Simulation summary

We ran r2SCAN+rVV10 on InBi (I4/m) and found that its NN In–Bi separation is 3.15 Å.

We ran r²SCAN on ZnPt6Pd2 (P4_2/mnm, #136) and found that its NN Pd–Zn separation is 2.70 Å, its NN Pd–Pt separation is 2.72 Å and its d_NN(Pt–Pt) is 2.73 Å.

When Rb2Cd2PuTe4 (C2/m) is calculated with r2SCAN+rVV10, the NN Cd–Te separation is 2.80 Å, the NN Pu–Te separation is 3.22 Å and the NN Rb–Te separation is 3.74 Å.

When Pa2BaRb2S7 (I4/mmm, #139) is calculated with r2SCAN+rVV10, the NN Pa–S separation is 2.48 Å, the NN Rb–S separation is 3.31 Å and the NN Ba–S separation is 3.52 Å.

We ran r²SCAN on TaKF6 (P4_2/mcm, #132) and found that its NN Ta–F separation is 1.90 Å and its NN K–F separation is 2.60 Å.

When MnMgK2F6 (P4/mmm, #123) is calculated with r2SCAN+U, the NN Mg–F separation is 1.97 Å, the NN Mn–F separation is 2.05 Å and the NN K–F separation is 2.89 Å.

We ran r²SCAN on Zn3RhSr3 (C2/m, #12) and found that its NN Rh–Zn separation is 2.53 Å, its d_NN(Zn–Zn) is 2.65 Å and its NN Sr–Zn separation is 3.14 Å.

When Mn2ScB6 (Immm, #71) is calculated with r²SCAN, the d_NN(B–B) is 1.71 Å, the NN Mn–B separation is 2.05 Å and the NN Sc–B separation is 2.68 Å.

We ran r²SCAN on Mg2GaSn3 (P4/mmm) and found that its d_NN(Sn–Sn) is 3.07 Å, its NN Ga–Sn separation is 3.11 Å, its NN Mg–Ga separation is 3.13 Å and its NN Mg–Sn separation is 3.14 Å.

We ran r²SCAN on Sr2Pd3AuGe4 (P-4m2) and found that its NN Pd–Ge separation is 2.53 Å, its NN Au–Ge separation is 2.59 Å and its NN Sr–Ge separation is 3.36 Å.

When UAs2S6 (P4_2/m, #84) is calculated with r2SCAN+rVV10, the NN As–S separation is 2.24 Å and the NN U–S separation is 2.60 Å.

We ran r2SCAN+rVV10 on ZnCsO (Immm, #71) and found that its NN Zn–O separation is 1.94 Å and its NN Cs–O separation is 3.02 Å.